β-Si3N4(0001) bearing 6.0 NH2 groups and 6.0 NH groups per nm², reaction N-H* + AlMe3 → N-AlMe2* + CH4 (first ligand exchange), slab model with a 1.50 nm² lateral cell; transition-state theory on r2SCAN+rVV10 (remark: this method missed its lab check on barriers); log10 of the reaction rate per free site in s⁻¹ from the gas at 1 Torr and 300 °C: 2.0; log10 of the reaction rate per free site in s⁻¹ from the gas at 1 Torr and 400 °C: 1.6; base-10 logarithm of the rate constant (s⁻¹) at 100 °C, with the adsorbed state as the initial state: -1.7; base-10 logarithm of the rate constant (s⁻¹) at 200 °C, with the adsorbed state as the initial state: 1.3; base-10 logarithm of the rate constant (s⁻¹) at 300 °C, with the adsorbed state as the initial state: 3.3; base-10 logarithm of the rate constant (s⁻¹) at 400 °C, with the adsorbed state as the initial state: 4.7
Ti-alloyed polar Pca2₁ HfO2 with Ti on 12.5% of cation sites, (001) growth plane, +2% biaxial strain, disorder represented by a single quasi-random Hf28Ti4O64 supercell; DFT-LDA (remark: not checked against measurements); a-axis lattice constant: 5.259 angstrom; lattice parameter b: 5.036 angstrom; c lattice parameter: 4.918 angstrom
bare anatase TiO2(101), ordered monolayer of the sulfonic acid C6H6O3S (R-SO3H → RSO3* + H*, R = phenyl, H* on a surface anion); optB88-vdW on rev-vdW-DF2 geometries (remark: this kind of calculation missed its lab check); molecular areal density of lowest energy per molecule (candidates 2.58, 3.45 and 5.17): 2.58 molecules/nm²
amorphous InGaZnO4, Zn atom (with a share of the trapped electrons; neighbours O at 1.89 and 2.01 Å; nearest metal Ga at 2.48 Å; 1.63 Å from the defect) at an O vacancy (charge 0; the missing O was bonded to 1 Ga and 2 Zn; nearest metals Zn at 1.6 Å, Ga at 1.7 Å, Zn at 1.8 Å, Zn at 2.7 Å and Zn at 3.3 Å); HSE06 ΔSCF on r2SCAN geometries (remark: not checked against measurements; a learned potential made the glass); XPS chemical shift ΔEb of the Zn 2p level relative to its mean in the defect-free film: 0.65 eV
single Sn adatom on freestanding graphene with a trivacancy (V3); rev-vdW-DF2 on r2SCAN+rVV10 geometries (remark: not checked against measurements; leaving the opening costs more); cross-layer diffusion barrier starting at the landing site: 1.00 eV
reaction Rh(MeCp)(chd)* + O* → Rh(cyclo[C(CH2)CHCHCHCH])(chd)* + OH* on Rh(211), chd: 1,3-cyclohexadiene; RPBE//rev-vdW-DF2; barrier height from the separately adsorbed reactants: 1.18 eV
gaseous hfac⁻, singlet, anion of: the neutral radical of the hexafluoroacetylacetonato ligand; ωB97X-D3(BJ); internuclear distance of the C–O bond: 1.231 angstrom; shortest C–C bond length: 1.418 angstrom; longest C–C bond distance: 1.565 angstrom; internuclear distance of the C–H bond: 1.087 angstrom; internuclear distance of the C–F bond: 1.356 angstrom
gaseous AlH(OH)⁻, singlet, anion of: hydrido(hydroxo)aluminium; ωB97X-D3(BJ); harmonic vibrational wavenumber (mode 1 of 6, in increasing order): 504 cm-1; harmonic vibrational wavenumber (mode 2 of 6, in increasing order): 569 cm-1; harmonic vibrational wavenumber (mode 3 of 6, in increasing order): 649 cm-1; harmonic vibrational wavenumber (mode 4 of 6, in increasing order): 798 cm-1; harmonic vibrational wavenumber (mode 5 of 6, in increasing order): 1307 cm-1; harmonic vibrational wavenumber (mode 6 of 6, in increasing order): 3907 cm-1
Si(111), with one H on each top Si atom, etch step (*Si)GeHCl2 + HCl(g) → *SiH + GeHCl3(g) (HCl breaking the last Ge-Si back bond), 1.15 nm² cell; transition-state theory on HSE06-D3(BJ)//r2SCAN+rVV10 with a ωB97M-V cluster correction (remark: r2SCAN+rVV10 missed its lab check on barriers); log10 of the reaction rate per free site in s⁻¹ from the gas phase at 1 Torr and 25 °C: -30.8; log10 of the reaction rate per free site in s⁻¹ from the gas phase at 1 Torr and 250 °C: -16.5; log10 of the reaction rate per free site in s⁻¹ from the gas phase at 1 Torr and 600 °C: -8.7; log10 of the forward rate constant (s⁻¹) at 25 °C, starting from the adsorbed reactant: -25.3; log10 of the forward rate constant (s⁻¹) at 250 °C, starting from the adsorbed reactant: -9.5
[Sr(C3H2O4)(H2O)6](aq), square antiprismatic, singlet, ligand bound by 2 carboxyl O; ligand, in any protonation state: malonate; ωB97M-V/SMD//B3LYP-D4 with no outer waters; ε_HOMO: -9.601 eV; lowest virtual orbital energy εL (possibly a diffuse state): 0.405 eV; ΔG_solv (implicit solvent): -299.0 kJ mol⁻¹; molecular dipole moment: 24.46 D
gas-phase reaction BCl2(hmds) → BCl2 + hmds, hmds: bis(trimethylsilyl)amido; a collision-limit estimate on ωB97M-V//PBE0-D3(BJ) (remark: not checked against measurements); log₁₀ of the upper-bound high-pressure-limit rate coefficient in s⁻¹ at 200 °C: -40.3; log₁₀ of the upper-bound high-pressure-limit rate coefficient in s⁻¹ at 300 °C: -29.6; log₁₀ of the upper-bound high-pressure-limit rate coefficient in s⁻¹ at 400 °C: -22.1
cubic copper (Cu) (space group Fm-3m, no. 225), Cr_Cu center; PBEsol + defect scattering theory (remark: the functionals differ widely); residual resistivity per atomic percent in the dilute limit: 4.74 μΩ cm per at.%
gas-phase dissociative ionization e⁻ + Hf(NMe2)2 → Hf(NMe2) + NMe2⁺ + 2 e⁻; B2GP-PLYP-D3(BJ)//ωB97X-D3(BJ) (remark: not checked against measurements; a ground state's spin is unsure; the ion is taken intact, though it has a lower isomer); thermochemical reaction threshold ΔE(0 K): 12.83 eV
non-crystalline Al2O3, reaction Al-O + H2O → Al-OH + H-O of one molecule with one Al-O bond, one bond chosen as representative, 1.79 Å long, coordination 4 O at the attacked Al and 3 Al at the leaving O, angles to the bond at that O 125° and 134°; r2SCAN+rVV10 (remark: not checked against measurements; a learned potential made the glass; other bonds change too; the search is unsure in glasses with a metal); E(pre-reaction complex) − E(empty glass) − E(free molecule): 0.11 eV
amorphous In-Ga-Zn oxide (In:Ga:Zn = 1:2:1), Ga atom (bonded to 4 O; 3.14 Å from the defect) at an O vacancy holding one H (charge -1; as H on metal; the missing O was bonded to 1 In, 2 Ga and 1 Zn; nearest metals Zn at 1.8 Å, In at 2.2 Å, Ga at 2.4 Å, Ga at 3.1 Å and Zn at 3.4 Å); LAK on r2SCAN geometries (remark: such values missed their lab check; a learned potential made the glass; it may ionize in a larger cell; metals trap two of the electrons, and in HSE06 such forms are almost never as stable as charge +1; the sign means little, as η is near 1); gallium-71 quadrupolar coupling C_Q: 14.8 MHz
layered hexagonal phase of ZnO with a calcium cation fraction of 25%, constrained to stay flat, no applied stress, one SQS realization with cell contents Zn36Ca12O48; r2SCAN meta-GGA (remark: not checked against measurements); energy relative to the wurtzite-type (B4) structure: 80.6 meV per formula unit